bare, unpassivated (10$\bar{1}$0) GaN, surface Ga atom (bonded to 3 N, and to C of the adsorbate; 0.1 Å above the adsorbate-free surface's top heavy atom; one of 2 alike) beside intact adsorbed hexafluorobutadiene, coverage 1.01 per nm²; r2SCAN ΔSCF on r2SCAN+rVV10 geometries (remark: its lab check passed, but had no case like this; its calibration, in a metal, may not carry over); Ga 2p3/2 BE (vs. E$_{vac}$ of the adsorbate-free surface, one-point calibration to experiment): 1121.84 eV
hydroxylated β-Ga2O3(010), with 5.8 terminal OH and 5.8 bridging OH per nm², surface Ga atom (bonded to 4 O, and to F of the adsorbate; 1.9 Å below the adsorbate-free surface's top heavy atom) beside reacted HF (split into F (on Ga) and H2O (with OH from the slab, with no bond to the surface)), coverage 0.73 per nm²; HSE06 ΔSCF on r2SCAN+rVV10 geometries (remark: its lab check passed, but had no case like this; its calibration, in a metal, may not carry over; other products may be lower); Ga 2p3/2 BE (vs. E$_{vac}$ of the adsorbate-free surface, one-point calibration to experiment): 1123.03 eV